formula; symmetry; method; remark; result; measured
Li2ZnGeO4; Pmn21; r2SCANh; -; net magnetic moment 0.00 μB per atom; -
CsNbS5; P21/c; r2SCANh; without LO-TO splitting; highest zone-center phonon frequency 540 cm⁻¹; -
Pt3TiSc2; P4/mmm; revTPSS; -; volume 16.9 Å³ per atom; -
ZrTa3C4; R-3m; r2SCAN; -; volume 11.5 Å³ per atom; -
PdY3O; Cmcm; r2SCAN; "without scattering by electrons; metallic, and in good metals electrons carry most of the heat; the lattice part leaves out scattering by electrons, so may be too high"; "lattice thermal conductivity along a at 300 K by the Boltzmann equation in r2SCAN 2.60 W/(m K); lattice thermal conductivity along b at 300 K by the Boltzmann equation in r2SCAN 1.69 W/(m K); lattice thermal conductivity along c at 300 K by the Boltzmann equation in r2SCAN 2.01 W/(m K); mean lattice thermal conductivity with one isotope of each element at 300 K by the Boltzmann equation in r2SCAN 2.11 W/(m K); lattice thermal conductivity in its best direction at 300 K by the Boltzmann equation in r2SCAN 2.60 W/(m K)"; -
IrCo2; Cmcm; r2SCAN; -; "largest atomic moment 2.10 μB; magnetisation 1.50 T; size of the spin polarisation at Fermi level 50 %; lead of parallel spins over the best other order 38 meV per magnetic atom"; -
BiAsS3; Pnma; r2SCAN; -; "density 5.00 g/cm³; energy above competing phases 45 meV/atom; cohesive energy 3.06 eV/atom"; -
HgCu2GeTe4; I-4; r2SCAN; -; "density 6.57 g/cm³; energy above competing phases 15 meV/atom; cohesive energy 2.78 eV/atom; states at Fermi level 0.04 per eV per atom"; HgCu2GeTe4 (stannite, I-42m): density = 6.783 g/cm³ (300 K, X-ray)